| Compound | Space group | System | Functional | Remark | Result |
|---|---|---|---|---|---|
| Ag2B2STe2Se | No. 5 | - | PET-MAD-S 1.6 (machine-learned potential) | without LO-TO splitting | top optical phonon 613 cm-1 |
| LiZrPdGa | F-43m | - | GGA-PBEsol | - | lowest optical phonon at the zone centre (negative if imaginary) 166.9 cm⁻¹; birefringence (extraordinary less ordinary index) 0.000 |
| Ga5SbAs4 | No. 119 | - | AM05 | - | energy of formation -0.27 eV/atom |
| orthorhombic cesium lead bromide | No. 62 | ε_[010] = -1.6%, uniaxial | DD-r2SCANH | - | calculated band gap 4.87 eV |